Calculated properties

Crystal  Symmetry  System  Method  Remark  Result
antiferrodistortive strontium titanium oxide  -  Ni_Ti center, charge -1, spin 1/2, about C1 symmetry, nucleus: Ni with 6 O at 1.90 to 2.06 Å, part of the defect and with the most spin  r²SCAN on HSE06 geometries  transition-metal guests' couplings missed their lab check; some of the distortion may be the host's own; the orbital term is left out, and may be large  axial ⁶¹Ni hyperfine coupling b (A∥ = a + 2b) -65.3 MHz
hydroxylated α-Al₂O₃(0001) with 15.3 bridging OH/nm²  -  reaction O-H* + Sb(NMe2)3 → O-Sb(NMe2)2* + HNMe2 (first ligand exchange), surface cell area 1.37 nm²  rev-vdW-DF2//r²SCAN+rVV10  r2SCAN+rVV10 missed its lab check on barriers; includes a rearrangement after desorption  overall barrier (largest rise from any state to a later one, desorption included) 0.63 eV
rutile titania  #136  Co_Ti center, charge -1, spin 2, about D2h symmetry, nucleus: Ti with 6 O at 1.94 to 1.99 Å, 3.55 Å from the atom with the most spin, mean of 4 alike  r²SCAN on HSE06 geometries  the ground state is unsure  net spin on the atom (in its Voronoi cell) 0.012 electrons
wet-etch cleavage of the Ge–O bond of Ge(GeH₃)₃–OGeH₃ (Ge native-oxide cluster model) by H₃PO₄(aq)  -  with 3 extra explicit water molecules and 1 M etchant, via an associative route  LC-ωPBE-D3(BJ)/SMD//B3LYP-D4  this method missed its lab check  Gibbs energy barrier at 25 °C (largest rise from the reactants or any minimum reached first) 52.8 kJ/mol; log10 of the Eyring rate per bond in s⁻¹ (25 °C, 1 mol/L of etchant) 3.5
Nb₄N₃  #139  bismuth diffusion by exchange with a vacancy, Nb-site substitutional–vacancy pair, vacancy also on the Nb site  RPBE on r²SCAN geometries  not checked against measurements; activation energies built on it missed their lab check  migration barrier (within the (001) plane) 4.72 eV; upper bound on the migration barrier (in all three dimensions) 4.97 eV; top of the highest hop in which the guest moves (above the lowest guest-vacancy pair) 3.91 eV
the reaction MoCp2* → Mo(cyclo[CCHCHCHCH])(Cp)* + H* on Si-terminated Mo3Si(110)  -  -  harmonic transition-state theory on rev-vdW-DF2  this method missed its lab check on barriers; an adsorbate's ring lies on the surface, and has nearly left its metal  log10 of the forward rate constant in s⁻¹ (200 °C) 10.1; log10 of the forward rate constant in s⁻¹ (300 °C) 10.7; log10 of the forward rate constant in s⁻¹ (400 °C) 11.2
β-ZrF4(-111)  -  reaction Zr* + F* + SiH4(g) → ZrH* + SiH3F(g) at a top Zr atom (originally bonded to 6 F), 1.80 nm² cell  ωB97M-V//r²SCAN+rVV10  not checked against measurements  reaction energy of the ligand's uptake 1.21 eV
Fe on In's site near the interface of amorphous HfO2 on amorphous In3GaZn2O8  -  0.7 Å into the amorphous In3GaZn2O8 from interface 2, at a site bonded to 6 O  r²SCAN  one site in one model; includes a wider rearrangement of the stack; not converged with the cell's size  effective correlation energy U (charge +1) 0.97 eV
La-doped polar orthorhombic HfO₂ (Pca2₁) with La on 12.5% of cation sites and charge-compensating vacancies on 3.12% of O sites  -  coherently strained (001) film, +2% biaxial, disorder represented by one Hf₂₈La₄O₆₂ quasirandom cell, single ferroelectric domain, 1-axis long, 3-axis parallel to the fluorite-referenced polarization  r²SCAN  not checked against measurements; the polar phase is strongly distorted  piezoelectric constant d33,f of a clamped film (along its normal) -5.09 pm/V
baddeleyite (zirconium oxide)  -  C_O-Ga_Zr complex, charge +3, at a 3-fold site of O, C1 symmetry, local vibrational mode: the 2nd highest of 3  r²SCAN  -  share of the mode's kinetic energy (on the defect's C) 0.57; share of the mode's kinetic energy (on an O 1.27 Å from the defect's C, the higher in share of 2 such) 0.25; share of the mode's kinetic energy (on an O 1.27 Å from the defect's C, the lower in share of 2 such) 0.17
bare (0001) β-Si₃N₄  -  C atom (bonded to H and 2 C; C-C 1.36 to 1.45 Å; 3.0 Å above the adsorbate-free surface's top heavy atom; one of 2 alike) of adsorbed MgCp2 (with a ligand detached from its metal), 0.67 nm⁻² coverage  r²SCAN on r²SCAN+rVV10 geometries  the surface is metastable, as it has a lower form; partly dissociated, with a bond stretched by over 18%; at best metastable, as a reacted form is lower  Bader charge of C (ground state) -0.13 e; Bader charge of C (with the core hole, counting its charge) -1.22 e; adsorbate's gain of Bader electrons with the core hole (which overstates the charge transfer) 0.21; range of the initial-state C 1s shifts over the like atoms (highest less lowest) 0.17 eV
amorphous In-Ga-Zn-O (In:Ga:Zn = 1:2:1)  -  O atom (bonded to 1 Ga and 2 Zn at 1.82 to 1.93 Å) (the higher in coupling of 2 such), non-defective cell, melt-quench realization 6  r²SCAN with semicore states  such values missed their lab check; a learned potential made the glass  quadrupole coupling C_Q of ¹⁷O 5.80 MHz